Relaxed structures from a DFT study of a Si vacancy near the interface of SiO2 on Si0.5Ge0.5(001) strained to Si

They can include metastable forms and reference structures, such as a clean host or a free molecule. Learned potentials proposed many of the starting structures, and made any amorphous part.

A periodic cell (Ge44H6O69Si88, charge -1, net moment 1 μB), relaxed in r2SCAN:
207
Lattice="10.8886 0 0 0 10.8886 0 0.5626 0.159 30.5215" pbc="T T T"
O 2.869 8.143 0.142
O 8.384 2.649 0.259
Si 4.403 4.141 0.634
Si 1.7 7.067 0.607
Si 3.936 9.308 0.642
Si 1.322 1.234 0.716
Si 7.283 1.53 0.779
Si 7.509 7.342 0.771
Si 9.151 9.1 0.751
Si 9.451 3.766 0.851
Si 2.807 5.379 1.889
Si 8.315 5.481 2.007
Ge 0.144 8.217 1.978
Ge 5.624 8.214 1.961
Si 2.802 10.857 2.019
Ge 5.717 2.787 2.059
Si 8.282 10.807 2.133
Ge 0.101 2.611 2.195
Ge 4.212 6.744 3.335
Ge 4.215 1.371 3.375
Si 1.536 4.064 3.415
Ge 9.712 6.777 3.445
Si 7.022 4.142 3.49
Si 1.491 9.533 3.457
Si 6.883 9.538 3.505
Ge 9.62 1.245 3.587
Si 2.89 2.746 4.813
Si 2.878 8.156 4.772
Si 8.308 8.174 4.821
Si 8.318 2.745 4.881
Ge 0.17 5.381 4.871
Ge 5.561 5.408 4.867
Ge 5.532 10.882 4.893
Ge 0.148 10.789 4.963
Ge 1.566 6.797 6.244
Si 4.158 9.493 6.248
Ge 1.556 1.366 6.259
Ge 6.963 1.375 6.28
Si 4.196 4.051 6.277
Si 9.663 4.05 6.283
Ge 6.978 6.806 6.254
Si 9.613 9.462 6.309
Ge 0.162 2.731 7.695
Ge 5.581 2.733 7.709
Si 2.866 5.399 7.671
Si 8.3 5.386 7.656
Ge 0.15 8.147 7.687
Ge 5.577 8.194 7.666
Si 2.845 10.834 7.667
Si 8.291 10.845 7.681
Ge 4.193 1.304 9.09
Ge 9.637 1.339 9.096
Si 1.554 4.059 9.097
Si 6.974 4.08 9.099
Ge 9.653 6.733 9.078
Ge 4.189 6.794 9.085
Si 1.511 9.518 9.092
Si 6.952 9.523 9.093
Si 8.299 8.14 10.435
Si 2.894 2.719 10.494
Si 8.302 2.736 10.505
Ge 5.568 5.398 10.501
Ge 11.046 5.36 10.511
Si 2.861 8.2 10.497
Ge 5.56 10.819 10.539
Ge 11.032 10.849 10.52
Si 9.6 9.471 11.838
Ge 1.601 1.323 11.921
Ge 6.919 1.387 11.919
Si 4.22 4.043 11.928
Si 9.671 4.03 11.928
Ge 1.555 6.776 11.899
Ge 6.97 6.792 11.892
Si 4.163 9.5 11.975
Ge 10.984 8.154 13.245
Si 8.218 10.773 13.207
Ge 11.094 2.697 13.321
Si 2.886 5.378 13.32
Si 8.302 5.391 13.279
Ge 5.534 2.728 13.427
Ge 5.56 8.12 13.352
Si 2.962 10.934 13.427
Ge 9.659 1.169 14.526
Si 1.535 9.448 14.592
Si 1.5 4.136 14.733
Si 7.056 4.053 14.747
Ge 9.517 6.86 14.683
Si 6.836 9.591 14.716
Ge 4.284 6.639 14.836
Ge 4.025 1.654 15.037
Si 11.035 10.73 15.924
Si 8.412 2.568 15.956
Ge 10.913 5.471 16.012
Si 2.824 8.115 16.012
Si 8.209 8.282 16.069
Ge 5.551 0.098 16.208
Ge 5.896 5.388 16.408
O 1.151 0.931 16.635
Si 2.95 3.752 16.622
Si 10.071 3.619 17.209
Si 1.731 6.479 17.27
O 2.824 5.259 17.412
Si 3.993 9.58 17.38
Si 9.483 9.731 17.37
Si 7.345 1.13 17.462
Si 0.881 2.099 17.725
O 5.585 4.138 17.758
Ge 6.985 7.135 17.785
O 2.339 2.807 17.859
O 8.456 10.891 17.957
H 3.05 10.451 18.141
H 9.595 3.976 18.559
O 10.103 8.881 18.639
O 1.198 7.039 18.721
O 6.915 2.038 18.764
Si 5.388 8.519 18.865
O 11.233 1.315 19.049
Si 6.358 3.55 19.048
Si 10.746 7.606 19.42
O 7.59 4.523 19.53
O 9.673 6.386 19.529
Si 8.075 6.074 19.678
O 6.053 9.801 19.689
O 4.797 7.524 20.047
O 5.354 3.423 20.315
Si 10.868 1.291 20.611
O 9.273 1.164 20.94
O 11.183 8.152 20.885
O 4.739 0.911 20.965
Si 5.647 10.476 21.105
O 0.502 2.676 21.238
O 7.766 6.494 21.236
O 0.67 10.835 21.23
Si 4.64 2.471 21.398
O 3.095 2.872 21.508
Si 4.566 7.766 21.632
Si 10.938 9.452 21.809
O 1.581 5.018 21.871
O 4.82 9.344 21.943
O 7.003 10.905 21.861
Si 8.581 0.193 22.046
O 3.056 7.315 21.989
O 9.329 9.644 21.966
Si 1.676 3.39 22.071
O 5.565 6.874 22.542
Si 7.054 6.259 22.669
O 5.352 2.656 22.849
Si 2.335 6.114 22.79
O 7.024 4.684 23.065
O 0.724 9.207 23.251
O 8.826 0.799 23.524
O 1.407 2.949 23.601
O 3.474 5.268 23.573
Si 6.239 3.52 23.88
O 1.356 6.741 23.909
O 7.789 7.044 23.886
H 1.911 3.343 24.32
Si 0.697 8.119 24.434
O 7.225 2.524 24.687
Si 8.113 1.19 24.91
O 10.088 7.783 24.874
O 5.319 4.227 25.021
Si 3.957 5.082 25.092
Si 8.63 7.259 25.246
O 7.188 10.83 25.425
O 1.478 8.718 25.698
O 2.767 4.219 25.796
O 4.161 6.517 25.798
O 9.306 1.505 25.958
O 8.736 5.841 26.044
O 7.983 8.4 26.207
O 5.457 8.832 26.195
Si 6.892 9.578 26.421
H 2.932 10.63 26.488
O 0.788 2.68 26.641
Si 4.591 7.636 26.889
Si 2.206 9.44 26.942
Si 10.173 2.235 27.101
Si 2.061 3.567 27.096
O 9.401 3.618 27.483
Si 9.004 5.196 27.507
O 3.273 8.339 27.524
O 3.156 2.63 27.824
O 5.324 4.171 27.897
O 6.914 10.184 27.929
O 5.466 6.848 28.013
O 1.105 9.903 28.043
O 1.644 4.769 28.081
O 10.217 6.037 28.208
O 10.356 1.144 28.296
O 5.41 1.466 28.254
O 7.642 5.342 28.359
Si 4.603 2.841 28.509
Si 6.055 5.456 28.6
Si 6.168 0.239 29.01
Si 11.04 10.753 29.044
Si 0.61 5.52 29.068
O 9.935 9.753 29.695
O 1.434 6.705 29.796
O 5.099 10.223 29.831
H 7.765 7.276 29.862
O 7.258 0.912 29.987
O 4.455 3.147 30.092
O 10.93 4.451 30.127
O 5.764 5.392 30.2
O 0.991 0.368 30.323
H 2.491 2.324 30.289

A periodic cell (Ge44H6O69Si88, charge -1, net moment 1 μB), relaxed in r2SCAN:
207
Lattice="10.8886 0 0 0 10.8886 0 0.5626 0.159 30.5215" pbc="T T T"
O 2.864 8.167 0.113
O 8.374 2.671 0.246
Si 4.419 4.154 0.632
Si 1.693 7.095 0.582
Si 3.942 9.325 0.603
Si 1.318 1.259 0.703
Si 9.146 9.11 0.743
Si 7.285 1.543 0.769
Si 9.435 3.788 0.847
Si 7.505 7.355 0.755
Si 2.803 5.398 1.853
Ge 5.617 8.231 1.933
Si 8.303 5.5 2.001
Ge 0.143 8.236 1.964
Si 2.811 10.882 1.985
Ge 5.725 2.801 2.055
Si 8.282 10.823 2.119
Ge 0.095 2.634 2.176
Ge 4.201 6.764 3.303
Ge 4.212 1.388 3.352
Si 1.532 4.087 3.383
Ge 9.71 6.795 3.426
Si 1.493 9.56 3.427
Si 7.017 4.162 3.484
Si 6.874 9.554 3.478
Ge 9.617 1.266 3.568
Si 2.87 8.175 4.742
Si 2.88 2.766 4.779
Ge 0.168 5.395 4.844
Ge 5.543 5.43 4.839
Si 8.298 8.192 4.792
Si 8.315 2.763 4.865
Ge 0.147 10.81 4.937
Ge 5.524 10.897 4.863
Ge 1.55 1.393 6.227
Ge 6.949 1.39 6.25
Si 4.175 4.073 6.243
Ge 1.558 6.814 6.214
Ge 6.964 6.824 6.221
Si 4.15 9.511 6.216
Si 9.663 4.07 6.258
Si 9.602 9.482 6.273
Si 2.847 5.414 7.646
Si 8.292 5.407 7.616
Ge 5.567 8.211 7.633
Ge 11.021 8.16 7.645
Si 2.837 10.855 7.627
Si 8.274 10.858 7.646
Ge 0.155 2.748 7.67
Ge 5.564 2.757 7.665
Ge 4.179 1.333 9.045
Si 6.972 4.089 9.046
Ge 4.186 6.805 9.047
Ge 9.626 6.763 9.044
Si 1.498 9.531 9.033
Ge 9.622 1.349 9.053
Si 1.526 4.085 9.082
Si 6.939 9.535 9.065
Ge 5.594 5.42 10.449
Si 2.836 8.209 10.434
Si 8.285 8.165 10.426
Si 2.876 2.735 10.456
Si 8.286 2.744 10.459
Ge 10.99 5.386 10.488
Ge 5.55 10.85 10.49
Ge 11.003 10.837 10.46
Ge 1.537 1.329 11.839
Si 4.239 4.071 11.844
Ge 1.503 6.818 11.843
Si 9.59 9.492 11.837
Ge 6.934 1.38 11.883
Si 9.6 4.055 11.906
Ge 6.973 6.802 11.886
Si 4.141 9.522 11.887
Ge 11.065 2.736 13.24
Si 2.856 5.393 13.184
Si 8.243 10.809 13.232
Ge 5.528 2.721 13.343
Si 8.258 5.391 13.337
Ge 5.546 8.183 13.268
Ge 10.951 8.161 13.259
Si 2.871 10.897 13.318
Ge 9.662 1.263 14.562
Si 1.717 3.949 14.582
Ge 4.186 6.736 14.649
Si 1.463 9.494 14.62
Ge 9.612 6.772 14.744
Si 6.862 9.557 14.688
Ge 3.926 1.605 14.809
Si 6.938 4.061 14.782
Si 8.424 2.678 16.014
Ge 0.311 5.339 15.956
Si 2.801 8.146 15.983
Si 11.05 10.851 16.002
Ge 5.498 0.116 16.102
Si 8.184 8.189 16.115
Ge 5.405 5.301 16.213
O 1.259 1.025 16.659
Si 10.199 3.65 17.246
Si 3.97 9.621 17.345
Si 7.246 1.187 17.376
Si 1.744 6.58 17.37
Si 9.388 9.787 17.396
Si 1.134 2.244 17.732
Si 3.714 4.229 17.737
Ge 6.743 6.997 17.701
O 2.609 2.991 17.842
O 8.327 10.945 17.901
O 2.855 5.581 18.066
H 3.011 10.501 18.072
H 9.767 4.095 18.588
O 0.96 7.274 18.616
O 6.668 2.003 18.677
O 9.881 9.037 18.779
O 4.832 3.94 18.889
Si 5.296 8.515 18.864
O 0.655 1.457 19.095
Si 6.245 3.362 19.434
O 7.476 4.426 19.402
O 9.484 6.445 19.413
Si 10.529 7.693 19.424
Si 7.916 5.997 19.602
O 5.944 9.791 19.713
O 4.701 7.523 20.051
Si 11.056 1.258 20.613
O 9.438 1.164 20.889
O 11.005 8.09 20.926
O 5.937 3.011 20.971
O 7.713 6.282 21.213
Si 5.696 10.372 21.206
O 0.769 10.725 21.151
O 4.677 0.733 21.342
O 0.697 2.55 21.401
O 3.314 2.935 21.567
Si 4.583 7.658 21.659
O 7.113 10.906 21.745
Si 4.764 2.284 21.802
Si 10.973 9.424 21.841
Si 8.662 0.293 22.031
O 1.648 4.939 21.961
O 3.057 7.285 22.057
O 5.032 9.165 22.078
O 9.415 9.755 22.146
Si 1.861 3.325 22.179
O 5.521 6.632 22.478
Si 7.025 6.084 22.664
Si 2.365 6.07 22.866
O 7.015 4.533 23.153
O 0.838 9.143 23.239
O 5.24 2.488 23.344
O 8.749 1.044 23.461
O 1.68 2.843 23.707
O 3.516 5.249 23.658
O 7.737 6.955 23.84
O 1.36 6.678 23.972
Si 6.245 3.49 24.133
H 2.144 3.293 24.42
Si 0.691 8.072 24.436
O 10.039 7.775 24.738
Si 8.16 1.223 24.948
O 7.264 2.571 24.985
O 5.396 4.372 25.196
Si 3.983 5.139 25.187
Si 8.608 7.22 25.176
O 7.28 10.799 25.379
O 4.108 6.606 25.832
O 1.385 8.646 25.763
O 9.417 1.442 25.946
O 2.813 4.242 25.874
O 8.76 5.816 25.991
O 7.971 8.353 26.156
O 5.469 8.878 26.212
Si 6.933 9.576 26.396
H 2.839 10.629 26.359
O 0.814 2.701 26.679
Si 4.588 7.703 26.921
Si 2.163 9.456 26.923
Si 10.199 2.237 27.11
Si 2.086 3.573 27.151
O 9.382 3.605 27.448
Si 9.004 5.188 27.464
O 3.278 8.428 27.543
O 3.171 2.612 27.86
O 5.312 4.189 27.922
O 6.974 10.208 27.896
O 5.454 6.877 28.028
O 1.103 9.955 28.043
O 1.675 4.772 28.14
O 5.445 1.478 28.239
O 10.228 6.025 28.155
O 10.355 1.182 28.338
O 7.639 5.367 28.309
Si 4.625 2.84 28.525
Si 6.058 5.479 28.596
Si 6.202 0.242 28.983
Si 0.601 5.544 29.063
Si 11.033 10.775 29.058
O 9.928 9.762 29.685
O 1.402 6.752 29.777
H 7.776 7.283 29.843
O 5.127 10.212 29.783
O 7.273 0.911 29.98
O 4.484 3.133 30.111
O 10.901 4.494 30.126
O 5.791 5.4 30.199
O 0.978 0.365 30.35
H 2.461 2.341 30.25

A periodic cell (Ge44H6O69Si88), relaxed in r2SCAN:
207
Lattice="10.8886 0 0 0 10.8886 0 0.5626 0.159 30.5215" pbc="T T T"
O 2.863 8.165 0.116
O 8.374 2.671 0.25
Si 4.415 4.154 0.628
Si 1.69 7.094 0.576
Si 3.941 9.325 0.598
Si 1.313 1.255 0.698
Si 9.141 9.108 0.737
Si 7.285 1.542 0.766
Si 9.435 3.788 0.844
Si 7.502 7.352 0.751
Si 2.8 5.397 1.851
Ge 5.616 8.23 1.928
Si 8.3 5.499 1.998
Ge 0.139 8.235 1.958
Si 2.808 10.88 1.98
Ge 5.722 2.801 2.05
Si 8.282 10.82 2.116
Ge 0.098 2.635 2.172
Ge 4.208 1.39 3.344
Ge 4.2 6.764 3.297
Si 1.533 4.084 3.38
Ge 9.708 6.794 3.42
Si 1.49 9.558 3.421
Si 7.014 4.16 3.479
Si 6.872 9.552 3.472
Ge 9.618 1.265 3.56
Si 2.869 8.173 4.735
Si 2.88 2.763 4.779
Ge 0.167 5.392 4.833
Ge 5.54 5.429 4.833
Si 8.296 8.19 4.785
Si 8.315 2.762 4.857
Ge 0.144 10.808 4.929
Ge 5.518 10.897 4.852
Ge 1.547 1.385 6.225
Ge 6.945 1.387 6.235
Si 4.177 4.074 6.24
Si 9.665 4.068 6.248
Ge 1.557 6.807 6.202
Ge 6.963 6.821 6.213
Si 4.148 9.511 6.206
Si 9.601 9.48 6.265
Si 2.846 5.416 7.643
Si 8.296 5.406 7.605
Ge 5.567 8.215 7.62
Ge 11.02 8.152 7.63
Si 2.833 10.845 7.625
Si 8.265 10.855 7.632
Ge 0.152 2.745 7.663
Ge 5.57 2.756 7.657
Ge 4.178 1.333 9.03
Ge 9.608 1.346 9.037
Si 6.981 4.09 9.036
Ge 4.188 6.816 9.037
Ge 9.624 6.766 9.036
Si 1.492 9.511 9.027
Si 1.524 4.083 9.072
Si 6.936 9.532 9.056
Si 2.878 2.732 10.443
Ge 5.613 5.44 10.422
Si 2.832 8.198 10.447
Si 8.281 8.164 10.422
Ge 10.975 10.814 10.427
Si 8.286 2.742 10.459
Ge 10.987 5.384 10.477
Ge 5.543 10.85 10.478
Ge 1.508 1.309 11.783
Si 4.258 4.089 11.799
Si 9.58 9.486 11.838
Ge 6.93 1.366 11.875
Si 9.602 4.062 11.902
Ge 1.493 6.797 11.853
Ge 6.978 6.805 11.889
Si 4.149 9.523 11.886
Ge 11.053 2.693 13.213
Si 2.898 5.383 13.178
Si 8.235 10.809 13.239
Ge 5.559 2.779 13.314
Si 8.264 5.39 13.342
Ge 5.544 8.184 13.275
Ge 10.947 8.155 13.259
Si 2.805 10.881 13.287
Si 1.779 3.85 14.511
Ge 9.651 1.26 14.572
Si 1.439 9.487 14.637
Ge 3.901 1.637 14.67
Ge 4.196 6.736 14.664
Ge 9.642 6.744 14.746
Si 6.831 9.585 14.691
Si 6.945 4.082 14.807
Si 8.428 2.685 16.024
Ge 0.39 5.257 15.96
Si 2.796 8.144 15.984
Si 11.042 10.862 16.019
Ge 5.418 0.186 16.128
Si 8.178 8.19 16.13
Ge 5.412 5.318 16.245
O 1.266 1.048 16.641
Si 10.207 3.631 17.272
Si 7.228 1.216 17.386
Si 1.76 6.574 17.38
Si 3.929 9.632 17.361
Si 9.374 9.796 17.41
Ge 6.741 7.011 17.73
Si 1.145 2.234 17.759
O 2.615 3.008 17.821
Si 3.725 4.246 17.782
O 8.276 10.935 17.879
O 2.87 5.599 18.108
H 2.945 10.477 18.095
H 9.783 4.14 18.592
O 0.928 7.283 18.578
O 6.671 2.022 18.692
O 9.867 9.055 18.792
O 4.837 3.947 18.925
Si 5.283 8.534 18.875
O 0.694 1.419 19.104
O 7.483 4.438 19.409
O 9.48 6.461 19.415
Si 10.524 7.709 19.43
Si 6.256 3.374 19.468
Si 7.919 6.006 19.631
O 5.928 9.814 19.704
O 4.678 7.542 20.047
Si 11.083 1.25 20.631
O 9.464 1.156 20.888
O 11.027 8.101 20.918
O 5.956 3.014 20.999
O 7.726 6.287 21.234
Si 5.705 10.379 21.213
O 0.799 10.725 21.179
O 4.69 0.741 21.356
O 0.719 2.563 21.381
O 3.33 2.944 21.569
Si 4.578 7.664 21.665
O 7.135 10.899 21.722
Si 4.774 2.289 21.826
Si 10.994 9.421 21.86
Si 8.679 0.291 22.034
O 1.661 4.946 21.96
O 3.056 7.295 22.068
O 5.047 9.166 22.076
Si 1.875 3.334 22.181
O 9.434 9.754 22.152
O 5.519 6.625 22.458
Si 7.021 6.087 22.683
Si 2.374 6.072 22.879
O 7.014 4.536 23.165
O 0.853 9.126 23.254
O 5.243 2.49 23.366
O 8.747 1.049 23.458
O 1.684 2.842 23.702
O 3.529 5.249 23.661
O 7.714 6.967 23.857
O 1.368 6.666 23.988
Si 6.251 3.493 24.153
H 2.136 3.288 24.425
Si 0.691 8.057 24.453
O 10.034 7.758 24.725
Si 8.165 1.221 24.951
O 7.274 2.572 24.995
O 5.401 4.376 25.212
Si 3.985 5.139 25.196
Si 8.604 7.219 25.187
O 7.283 10.798 25.375
O 4.105 6.608 25.837
O 1.367 8.628 25.788
O 9.425 1.433 25.945
O 2.811 4.24 25.872
O 8.75 5.812 25.994
O 7.983 8.359 26.167
O 5.477 8.874 26.209
H 2.825 10.622 26.345
Si 6.937 9.577 26.397
O 0.813 2.701 26.678
Si 4.592 7.705 26.923
Si 2.161 9.453 26.93
Si 10.2 2.234 27.11
Si 2.086 3.571 27.151
O 9.379 3.599 27.449
Si 9 5.182 27.466
O 3.286 8.434 27.548
O 3.169 2.609 27.86
O 5.307 4.192 27.928
O 6.974 10.211 27.896
O 5.458 6.879 28.03
O 1.677 4.768 28.143
O 1.113 9.957 28.059
O 5.445 1.481 28.244
O 10.226 6.02 28.153
O 10.357 1.182 28.342
O 7.639 5.361 28.318
Si 4.621 2.841 28.526
Si 6.058 5.479 28.597
Si 6.201 0.243 28.981
Si 0.601 5.543 29.059
Si 11.03 10.774 29.061
O 9.921 9.757 29.681
O 1.4 6.753 29.775
H 7.771 7.279 29.84
O 5.128 10.213 29.785
O 7.273 0.908 29.983
O 4.475 3.133 30.114
O 10.902 4.498 30.13
H 2.454 2.328 30.237
O 5.788 5.402 30.203
O 0.956 0.359 30.369

A periodic cell (Ge44H6O69Si88), relaxed in r2SCAN:
207
Lattice="10.8886 0 0 0 10.8886 0 0.5626 0.159 30.5215" pbc="T T T"
O 2.864 8.143 0.146
O 8.379 2.649 0.262
Si 4.392 4.146 0.637
Si 1.693 7.069 0.605
Si 3.934 9.307 0.636
Si 1.315 1.227 0.716
Si 9.14 9.096 0.748
Si 7.277 1.531 0.775
Si 9.45 3.764 0.847
Si 7.502 7.336 0.769
Si 2.797 5.38 1.89
Si 8.31 5.478 2.005
Ge 0.135 8.217 1.976
Ge 5.619 8.21 1.955
Si 2.801 10.855 2.016
Ge 5.711 2.788 2.056
Si 8.273 10.805 2.128
Ge 0.099 2.611 2.191
Ge 4.204 6.745 3.328
Ge 4.211 1.368 3.37
Si 1.528 4.06 3.412
Ge 9.709 6.772 3.442
Si 7.015 4.141 3.487
Si 1.485 9.532 3.45
Si 6.876 9.532 3.499
Ge 9.614 1.244 3.576
Si 2.879 2.738 4.808
Si 2.87 8.152 4.764
Si 8.299 8.167 4.813
Si 8.312 2.741 4.874
Ge 0.164 5.373 4.868
Ge 5.549 5.407 4.858
Ge 5.524 10.875 4.885
Ge 0.138 10.787 4.952
Ge 1.563 6.79 6.235
Ge 6.966 6.8 6.247
Si 4.15 9.485 6.241
Ge 1.542 1.359 6.254
Ge 6.956 1.366 6.269
Si 4.181 4.048 6.263
Si 9.655 4.045 6.279
Si 9.605 9.458 6.295
Si 8.287 5.379 7.646
Ge 0.149 2.723 7.694
Ge 5.569 2.731 7.685
Si 2.857 5.393 7.668
Ge 11.026 8.136 7.665
Ge 5.568 8.187 7.662
Si 2.831 10.82 7.656
Si 8.28 10.834 7.669
Ge 4.177 1.306 9.059
Ge 9.622 1.322 9.088
Si 1.528 4.068 9.091
Si 6.962 4.063 9.08
Ge 9.631 6.742 9.061
Ge 4.202 6.768 9.087
Si 1.507 9.485 9.074
Si 6.944 9.516 9.089
Si 8.283 8.134 10.442
Si 2.891 2.73 10.462
Si 8.268 2.714 10.488
Ge 5.607 5.394 10.516
Ge 10.997 5.364 10.499
Si 2.843 8.15 10.482
Ge 5.545 10.831 10.507
Ge 11.014 10.804 10.49
Ge 1.565 1.327 11.84
Si 9.587 9.458 11.847
Ge 6.887 1.377 11.923
Si 4.222 4.041 11.905
Si 9.576 4.059 11.9
Ge 1.515 6.753 11.901
Ge 7.018 6.767 11.944
Si 4.191 9.451 11.908
Ge 11.002 2.688 13.184
Si 8.197 10.765 13.207
Si 2.888 5.36 13.291
Ge 5.572 8.108 13.338
Ge 10.942 8.116 13.267
Si 2.892 10.847 13.28
Ge 5.606 2.835 13.437
Si 8.276 5.346 13.414
Ge 9.558 1.276 14.498
Si 1.492 4.007 14.595
Si 1.468 9.494 14.557
Si 6.925 9.488 14.724
Ge 4.268 1.289 14.787
Ge 4.191 6.72 14.785
Ge 9.669 6.73 14.813
Si 6.869 4.231 14.974
Si 10.975 10.838 15.814
Si 2.512 2.384 15.969
Si 8.369 2.688 15.984
Si 2.772 8.228 15.977
Ge 0.352 5.392 16.144
Si 8.279 8.187 16.131
Ge 5.69 10.871 16.258
O 1.149 1.194 16.438
Ge 5.275 5.576 16.798
Si 10.046 3.7 17.284
Si 2.071 6.538 17.406
Si 3.989 9.618 17.376
Si 9.532 9.762 17.372
Si 7.409 1.184 17.49
O 2.365 2.785 17.593
O 3.465 5.761 17.652
Si 0.827 2.204 17.814
O 5.52 4.066 17.825
Ge 6.898 7.185 17.849
H 3.076 10.611 18.021
O 8.509 10.921 17.962
H 9.597 4.075 18.633
O 10.251 8.949 18.6
O 6.938 2.05 18.797
O 1.267 7.037 18.758
Si 5.364 8.607 18.927
O 0.468 1.229 19.04
Si 6.359 3.558 19.096
Si 10.8 7.634 19.405
O 7.597 4.564 19.495
O 9.652 6.475 19.453
Si 8.064 6.118 19.684
O 6.002 9.91 19.715
O 4.781 7.608 20.096
O 5.449 3.43 20.425
Si 10.94 1.278 20.623
O 9.343 1.186 20.928
O 11.182 8.164 20.889
O 4.712 0.945 21.064
O 0.583 2.701 21.144
Si 5.653 10.535 21.17
O 7.811 6.486 21.259
O 0.721 10.831 21.262
Si 4.666 2.51 21.485
O 3.133 2.958 21.529
Si 4.591 7.806 21.694
Si 10.953 9.453 21.834
O 7.04 10.984 21.848
O 1.59 5.069 21.873
O 4.887 9.375 22.024
O 9.347 9.685 21.971
Si 8.618 0.243 22.051
Si 1.693 3.442 22.058
O 3.08 7.364 22.055
O 5.597 6.876 22.549
Si 7.085 6.261 22.692
Si 2.353 6.141 22.821
O 5.346 2.673 22.947
O 7.047 4.688 23.094
O 0.722 9.196 23.274
O 8.85 0.862 23.521
O 1.36 2.97 23.564
O 3.488 5.272 23.584
Si 6.261 3.548 23.945
O 1.369 6.744 23.946
O 7.822 7.058 23.895
H 1.849 3.336 24.308
Si 0.71 8.121 24.473
O 7.247 2.546 24.743
Si 8.13 1.202 24.924
O 10.108 7.782 24.924
O 5.347 4.282 25.068
Si 3.958 5.097 25.113
Si 8.642 7.262 25.272
O 7.208 10.825 25.402
O 1.502 8.741 25.717
O 2.771 4.213 25.793
O 4.13 6.538 25.814
O 9.321 1.486 25.98
O 8.726 5.837 26.058
O 7.987 8.404 26.223
O 5.462 8.837 26.187
Si 6.896 9.585 26.414
H 2.938 10.66 26.517
O 0.787 2.684 26.638
Si 4.593 7.652 26.898
Si 2.22 9.463 26.967
Si 10.179 2.235 27.117
Si 2.058 3.572 27.096
O 9.4 3.615 27.493
Si 8.995 5.19 27.52
O 3.291 8.367 27.55
O 3.143 2.634 27.834
O 5.307 4.179 27.911
O 6.91 10.204 27.916
O 5.473 6.855 28.012
O 1.636 4.78 28.073
O 1.113 9.911 28.067
O 10.204 6.038 28.221
O 10.37 1.156 28.322
O 5.398 1.474 28.264
O 7.634 5.329 28.374
Si 4.59 2.847 28.519
Si 6.047 5.46 28.606
Si 6.162 0.245 29.006
Si 0.605 5.522 29.067
Si 11.036 10.752 29.06
O 9.922 9.747 29.692
O 1.429 6.706 29.797
O 5.101 10.219 29.828
H 7.758 7.267 29.861
O 7.253 0.912 29.987
O 4.438 3.15 30.104
O 10.935 4.448 30.129
O 5.751 5.399 30.208
H 2.473 2.3 30.265
O 0.964 0.345 30.364
